Relaxed structures from a DFT study of interstitial H in amorphous In-Ga oxide (In:Ga = 3:1)

They can include metastable forms and reference structures, such as a clean host or a free molecule. Learned potentials proposed many of the starting structures, and made any amorphous part.

A periodic cell (Ga18HIn54O108, charge +1), relaxed in r2SCAN:
181
Lattice="13.2629 0 0 0 13.2629 0 0 0 13.2629" pbc="T T T"
Ga 2.116 3.286 0.004
O 1.35 1.272 0.157
O 8.891 1.142 0.366
O 10.728 8.755 0.352
Ga 7.195 1.725 0.538
O 4.991 7.629 0.557
O 3.79 12.482 0.735
O 7.768 9.041 0.809
O 0.611 3.952 1.041
In 11.963 4.969 1.04
O 9.606 11.291 0.966
In 7.363 4.828 1.159
O 1.226 9.073 1.263
In 2.032 11.002 1.344
O 12.945 11.379 1.281
In 10.355 2.134 1.435
In 9.23 7.536 1.414
In 3.995 6.021 1.528
In 5.421 9.442 1.524
O 6.397 11.429 1.458
H 3.972 13.086 1.502
O 2.949 2.681 1.676
O 1.936 6.527 1.692
In 11.29 10.164 1.902
O 5.483 4.629 1.952
O 10.714 6.229 2.108
O 8.709 3.57 2.224
In 1.398 1.432 2.316
O 6.703 1.607 2.312
O 11.497 3.486 2.394
In 8.211 10.489 2.393
O 7.928 6.328 2.736
In 4.677 2.831 2.833
In 1.381 4.664 2.835
O 3.643 10.27 2.759
O 1.697 12.554 2.756
O 12.724 0.877 2.862
In 0.613 7.815 2.86
In 6.25 12.904 2.916
O 4.315 0.525 3.033
O 9.719 9.11 2.984
Ga 12.961 12.33 3.149
O 4.494 7.503 3.166
O 11.162 11.789 3.294
O 9.963 1.406 3.434
O 6.614 9.332 3.39
In 9.686 5.094 3.519
O 12.503 9.247 3.55
O 3.344 4.649 3.575
O 8.205 12.211 3.612
O 0.033 6.002 3.735
In 7.962 2.281 3.931
In 6.447 7.144 3.868
O 0.936 2.934 3.964
Ga 3.508 8.799 4.04
In 3.473 12.149 4.005
Ga 9.885 12.895 4.001
In 12.025 2.393 4.176
O 1.705 8.74 4.401
O 5.776 2.716 4.61
O 5.602 11.813 4.605
In 10.844 8.733 4.777
O 10.997 4.103 4.946
O 0.265 11.836 4.889
O 8.323 4.036 4.991
O 10.092 6.716 5.036
Ga 6.184 9.981 5.106
Ga 3.867 5.26 5.194
O 5.698 5.615 5.214
Ga 0.379 9.99 5.241
O 4.446 9.393 5.53
O 8.123 0.987 5.612
In 12.204 5.735 5.602
O 10.535 13.063 5.717
O 2.749 1.402 5.849
O 3.339 6.917 5.781
O 6.814 8.017 5.783
O 2.811 11.748 5.864
In 1.436 3.082 6.063
Ga 6.877 4.518 6.063
O 11.916 10.202 6.074
O 12.693 2.248 6.177
O 12.591 7.704 6.165
O 9.421 9.244 6.236
In 6.878 12.736 6.21
In 4.719 2.067 6.289
O 3.568 3.957 6.502
O 0.927 5.185 6.507
In 1.417 7.431 6.469
O 7.114 10.726 6.497
In 8.739 7.305 6.613
In 12.256 12.264 6.642
In 9.755 4.091 6.688
Ga 2.315 13.219 6.84
In 5.01 7.642 6.869
O 1.343 9.533 6.859
O 5.263 0.274 7.123
Ga 9.539 0.648 7.071
O 8.11 5.402 7.198
O 6.254 3.299 7.322
O 11.262 5.217 7.469
In 3.137 10.383 7.462
Ga 8.643 10.383 7.496
O 0.636 0.111 7.627
O 9.271 2.394 7.781
In 11.656 9.275 7.931
O 8.393 12.63 7.883
O 11.163 0.291 8.143
In 12.613 1.887 8.211
O 5.314 6.12 8.205
O 4.659 9.22 8.246
O 1.188 3.068 8.257
O 10.133 7.57 8.308
Ga 1.291 5.091 8.439
O 1.909 6.917 8.438
O 3.02 12.376 8.397
In 4.564 4.17 8.46
O 7.712 9.014 8.59
O 12.634 11.14 8.569
O 10.022 10.54 8.705
O 4.045 2.071 8.855
Ga 11.578 6.333 8.919
In 7.581 2.905 8.996
In 4.801 0.044 9.175
O 12.513 7.989 9.33
Ga 6.103 9.691 9.306
O 13.019 5.172 9.399
O 6.163 11.522 9.41
In 1.057 12.147 9.424
Ga 8.905 8.002 9.636
O 2.077 10.206 9.626
O 2.863 4.615 9.687
In 11.071 12.06 9.764
O 6.622 1.194 9.929
In 2.335 2.527 10.007
In 1.277 8.212 9.977
In 7.834 12.688 9.97
O 6.042 4.048 10.061
In 6.199 6.309 10.059
O 8.203 6.366 10.128
O 12.178 2.202 10.213
O 8.915 3.432 10.535
O 1.725 0.618 10.586
O 9.662 0.236 10.688
O 11.024 6.153 10.737
O 6.037 8.479 10.698
O 12.835 12.548 10.952
O 9.647 8.643 11.128
O 4.269 12.425 11.15
In 10.388 2.222 11.242
Ga 3.043 5.52 11.337
O 1.422 6.412 11.305
In 12.887 4.907 11.423
O 4.649 6.355 11.371
In 3.217 10.551 11.372
In 5.624 2.519 11.498
In 9.319 5.219 11.539
O 1.026 3.316 11.637
O 2.915 8.507 11.731
In 13.237 1.256 11.817
In 11.532 7.949 11.8
O 0.074 9.025 11.787
O 10.836 11.117 11.801
O 3.583 2.313 11.876
O 7.864 11.668 11.886
Ga 4.77 8.14 12.052
In 2.949 0.315 12.389
In 12.917 11.012 12.415
O 11.045 4.021 12.488
In 9.027 9.937 12.585
O 1.767 11.498 12.552
O 4.869 10.087 12.722
In 5.868 11.965 12.693
O 6.005 0.781 12.784
In 9.84 12.767 12.75
O 11.351 1.141 12.895
O 6.934 3.331 12.956
O 12.672 6.464 12.992
O 3.147 4.852 13.054
In 1.325 7.595 13.075
O 8.534 6.05 13.233

A periodic cell (Ga18HIn54O108, charge +1), relaxed in HSE06:
181
Lattice="13.2629 0 0 0 13.2629 0 0 0 13.2629" pbc="T T T"
Ga 2.109 3.284 0.007
O 1.34 1.269 0.158
O 8.878 1.108 0.41
O 10.706 8.752 0.376
Ga 7.181 1.698 0.54
O 4.985 7.656 0.556
O 3.761 12.477 0.722
O 7.779 9.047 0.799
O 9.608 11.294 0.95
O 0.626 3.981 1.032
In 11.969 4.955 1.06
In 7.363 4.802 1.159
O 1.199 9.053 1.263
In 1.993 10.982 1.346
O 12.926 11.359 1.264
In 9.208 7.528 1.411
O 6.386 11.432 1.449
In 10.302 2.12 1.471
In 4.017 6.033 1.507
In 5.425 9.46 1.51
H 3.962 13.065 1.492
O 2.925 2.672 1.7
O 1.977 6.535 1.686
O 5.469 4.61 1.912
In 11.282 10.172 1.906
O 10.661 6.18 2.082
In 1.392 1.404 2.317
O 6.706 1.597 2.317
O 11.528 3.421 2.348
O 8.699 3.572 2.256
In 8.212 10.492 2.371
O 7.905 6.33 2.734
O 3.649 10.259 2.735
In 4.665 2.832 2.827
In 1.425 4.649 2.816
O 1.684 12.518 2.765
O 12.765 0.85 2.945
In 0.616 7.798 2.868
In 6.257 12.901 2.916
O 4.314 0.487 3.002
O 9.709 9.12 2.978
O 4.511 7.48 3.175
Ga 12.967 12.299 3.202
O 11.16 11.793 3.295
O 6.614 9.34 3.384
O 9.96 1.408 3.464
In 9.648 5.117 3.538
O 12.488 9.232 3.536
O 3.36 4.628 3.605
O 0.008 5.955 3.626
O 8.213 12.208 3.569
In 6.451 7.159 3.883
In 7.944 2.282 3.953
O 0.942 2.947 3.969
Ga 3.524 8.792 4.017
In 3.485 12.121 3.976
Ga 9.877 12.893 4.013
In 12.048 2.42 4.168
O 1.731 8.716 4.37
O 5.756 2.667 4.588
O 5.615 11.83 4.608
In 10.825 8.755 4.765
O 11.009 4.138 4.917
O 0.248 11.738 4.918
O 8.333 4.027 5.017
O 10.095 6.748 5.024
Ga 6.186 10.008 5.089
Ga 3.908 5.251 5.208
O 5.737 5.594 5.207
Ga 0.344 9.871 5.266
In 12.241 5.761 5.538
O 4.465 9.388 5.503
O 8.121 0.953 5.591
O 10.517 13.014 5.736
O 3.38 6.899 5.817
O 6.83 8.004 5.794
O 2.85 11.78 5.848
O 2.747 1.435 5.891
O 12.73 7.72 5.961
In 1.43 3.094 6.066
Ga 6.917 4.55 6.111
O 11.898 10.149 6.123
O 12.681 2.29 6.185
O 9.412 9.246 6.242
In 6.86 12.752 6.245
In 4.723 2.089 6.285
O 3.596 3.961 6.525
O 0.931 5.176 6.513
In 1.469 7.406 6.504
O 7.125 10.745 6.483
In 8.77 7.309 6.614
In 12.248 12.226 6.637
In 9.809 4.105 6.684
O 1.395 9.503 6.85
Ga 2.318 13.224 6.833
In 5.037 7.653 6.878
O 5.26 0.314 7.142
Ga 9.535 0.649 7.071
O 8.17 5.417 7.208
O 6.268 3.315 7.334
O 11.274 5.318 7.411
In 3.148 10.401 7.426
Ga 8.625 10.372 7.499
O 0.631 0.089 7.608
O 9.264 2.417 7.747
O 8.362 12.683 7.903
In 11.595 9.334 8.002
O 11.163 0.299 8.131
In 12.639 1.854 8.2
O 5.334 6.121 8.209
O 4.667 9.25 8.211
O 1.191 3.061 8.268
O 10.12 7.61 8.331
O 3.013 12.37 8.386
In 4.571 4.17 8.479
Ga 1.269 5.072 8.454
O 1.903 6.888 8.469
O 7.708 9.047 8.623
O 12.615 11.166 8.581
O 9.993 10.606 8.706
O 4.055 2.077 8.914
Ga 11.591 6.36 8.913
In 7.591 2.903 9.004
In 4.786 0.051 9.183
O 12.564 7.986 9.21
Ga 6.086 9.715 9.308
O 12.99 5.152 9.411
O 6.153 11.544 9.412
In 1.058 12.145 9.421
O 2.059 10.213 9.65
O 2.865 4.606 9.697
Ga 8.892 8.015 9.663
In 11.069 12.11 9.772
O 6.628 1.21 9.938
In 2.332 2.527 10.025
In 1.268 8.216 9.977
In 7.824 12.706 9.978
O 6.05 4.047 10.069
In 6.184 6.313 10.071
O 12.188 2.146 10.196
O 8.18 6.395 10.168
O 8.947 3.451 10.516
O 1.721 0.617 10.588
O 9.651 0.255 10.696
O 11.02 6.21 10.73
O 5.991 8.486 10.677
O 12.846 12.539 10.955
O 9.658 8.674 11.136
O 4.247 12.42 11.147
In 10.414 2.244 11.225
Ga 3.036 5.516 11.34
O 1.417 6.416 11.314
In 12.899 4.921 11.436
O 4.636 6.364 11.374
In 3.194 10.556 11.389
In 5.618 2.515 11.498
In 9.336 5.233 11.53
O 1.02 3.312 11.639
O 2.896 8.514 11.745
In 13.233 1.246 11.82
O 0.03 9.008 11.766
O 10.833 11.146 11.797
O 3.586 2.299 11.892
In 11.506 7.934 11.87
O 7.85 11.67 11.876
Ga 4.749 8.15 12.049
In 2.941 0.315 12.389
O 11.075 4.056 12.444
In 12.904 10.998 12.405
In 9.028 9.96 12.584
O 1.745 11.476 12.566
O 4.863 10.096 12.708
In 5.858 11.962 12.683
In 9.847 12.784 12.748
O 6.003 0.766 12.77
O 11.33 1.164 12.88
O 6.933 3.303 12.961
O 3.152 4.839 13.047
O 12.672 6.457 13.013
In 1.319 7.588 13.082
O 8.528 6.02 13.233
